We ran DFT-PBE on RuNbO4 (No. 65) and found that its bulk modulus K is 228 GPa.
We ran DFT-PBEsol on Al7Te10 (No. 155) and found that its m_e* is 0.77 m_0.
When NbWV2O8 (No. 35) is calculated with SevenNet-0 (machine-learned potential) (remark: doubtful: it relaxed to a cell whose proportions differ from the given one's by over 8%), the bulk modulus K is 201 GPa.
When InScNAs (No. 156) is calculated with GW (G0W0 from PBE), the theoretical band gap E_g is 0.7 eV.
We ran MACE-MPA-0 (machine-learned potential) on Ga3NAs2 (No. 156) (uniaxial ε_[0001] = +1%, ε_⊥ = 0) and found that its elastic strain energy is 0.882 meV per atom and its uniaxial stress (+ tensile, − compressive) is 1.432 GPa.
When TiWVC2 (No. 160) (under biaxial strain of +2.4% in the (0001) plane) is calculated with PET-MAD-S 1.6 (machine-learned potential), the volume per atom is 11 Å³ per atom.
We ran DFT-PBEsol on MnNiSe2 (No. 166) (remark: doubtful) and found that its electronic density of states near the Fermi level (within about 0.2 eV) is 0.343 states/eV per atom, its mean carrier speed at the Fermi energy is 4.341 10⁵ m/s, its spin polarization P close to the Fermi level is 42.88 % and its largest local spin magnetic moment μ_spin is 3.700 μ_B.
When monoclinic NbTe2 (C2/m) (at 1.5 GPa) is calculated with DFT (LDA), the D(E_F) is 0.414 states/eV per atom.
When Hf4WC5 (No. 166) is calculated with DFT-PBEsol, the unit cell dimension a is 3.213 Å, the c-axis lattice parameter is 39.42 Å, the theoretical density is 13.54 g/cm3, the average nearest-neighbor distance ⟨d_NN⟩ is 2.260 Å, the shortest bond length from Hf to its first coordination sphere is 2.279 Å and the longest Hf bond length in the first coordination shell is 2.300 Å.
We ran AM05 on KAuS (No. 63) ([001] axis strained uniaxially by -1.6%) and found that its m_e* is 0.50 m_0.
When SnSiGeO6 (P1) (-4.5% biaxial strain in the (001) plane, other dimensions held) is calculated with r2SCAN+rVV10, the m_e* is 0.44 m_0.
We ran AM05 on AlWN2 (Imm2) (on the lattice of VWN2) and found that its electronic density of states near the Fermi level (within about 0.2 eV) is 0.338 states/eV per atom and its mean carrier speed at the Fermi energy is 3.617 10⁵ m/s.
We ran MACE-MPA-0 (machine-learned potential) on WSiGe (No. 153) ([0001] axis strained uniaxially by -1.5%) and found that its lowest optical phonon frequency at Γ (imaginary shown as negative) is 104.9 cm⁻¹.
When KScZr2O6 (No. 25) (under 12 GPa pressure) is calculated with PET-OMAD-S (machine-learned potential), the volume per atom is 13 Å³ per atom.
We ran DFT-PBEsol on wurtzite GaN (No. 186) ([1-100] axis strained uniaxially by -1%) and found that its average strain perpendicular to the loading direction is 0.246 %.
When CdTiCo6C2 (No. 123) is calculated with MACE-MPA-0 (machine-learned potential), the volume per atom is 11 Å³ per atom.